DFT results

According to hybrid DFT (HSE06), TlPdInCl₆ (P312) has a calculated minimum direct energy gap of 2.46 eV.
At the DFT (r2SCAN) level, Sr₆Lu₂Al₄O₁₅ (C2) shows a m_h* (6° from a*) of 7.1 m_0, a hole effective mass along the b axis of 9.0 m_0 and a valence-band hole effective mass at an angle of 6° to c of 14 m_0.
According to DFT (r2SCAN), the 193Ir Mössbauer effect in IrCu₄Zn₃ (Immm) has an Ir isomer shift relative to Ir metal of -0.80 mm/s.
According to DFT (r2SCAN), YCrS3 (Pnma) has an electron effective mass of 0.99 m_0.
According to DFT (r2SCAN), YbHf₂H₇ (I4mm) has an occupation n_5d per Yb atom of 1.9, an occupied Yb 5d band centre relative to E_F of -5.79 eV, an occupation n_4f per Yb atom of 13.8, an occupied Yb 4f band centre relative to E_F of -0.47 eV, an occupation n_5d per Hf atom of 3.1 and an occupied Hf 5d band centre relative to E_F of -4.06 eV.
According to DFT (r2SCAN), Tl₄TeO₅ (P-1) has an average Tl Bader charge of 0.70 e, an average Te Bader charge of 3.31 e and an average O Bader charge of -1.22 e.
At the DFT (r2SCAN) level, Ta₆PtAl (Pm-3) shows an orbital-resolved DOS at E_F for Ta 5d (eV⁻¹ per Ta atom) of 1.12, an orbital-resolved DOS at E_F for Pt 5d (eV⁻¹ per Pt atom) of 0.41 and an orbital-resolved DOS at E_F for Al 3p (eV⁻¹ per Al atom) of 0.21.
At the r²SCAN+rVV10 level, BiPd₂F₈ (C2/m) shows an orbital-resolved DOS at E_F for Bi 6s (eV⁻¹ per Bi atom) of 0.003, an orbital-resolved DOS at E_F for Bi 6p (eV⁻¹ per Bi atom) of 0.008, an orbital-resolved DOS at E_F for Pd 4d (eV⁻¹ per Pd atom) of 0.41 and an orbital-resolved DOS at E_F for F 2p (eV⁻¹ per F atom) of 0.033.
According to DFT (r2SCAN), Ti₂Pt₂GeSi (Pm) has a single-crystal elastic constant C44 of 79.2 GPa, a single-crystal elastic constant C55 of 63.8 GPa, a single-crystal elastic constant C66 of 63.9 GPa, a single-crystal elastic constant C15 of -0.1 GPa, a single-crystal elastic constant C25 of 21.5 GPa and a single-crystal elastic constant C35 of -21.4 GPa.
At the DFT (r2SCAN) level, Ta₈Nb₂Al (P-1) shows a single-crystal elastic constant C44 of 56.0 GPa, a single-crystal elastic constant C55 of 45.6 GPa, a single-crystal elastic constant C66 of 45.5 GPa, a single-crystal elastic constant C14 of 1.1 GPa, a single-crystal elastic constant C15 of -0.8 GPa and a single-crystal elastic constant C16 of 3.0 GPa.
According to r²SCAN+rVV10, GaBi (P4/nmm) has an intensity reflection coefficient at 450 nm of 71 %, an intensity reflection coefficient at 550 nm of 73 %, an intensity reflection coefficient at 633 nm of 71 % and an intensity reflection coefficient at 650 nm of 71 %.
At the DFT (r2SCAN) level, AgPuF6 (P-31c) shows a Pu spin moment magnitude (with SOC) of 2.60 Bohr magnetons and a total spin magnetic moment with spin-orbit coupling of 2.84 μB per formula unit.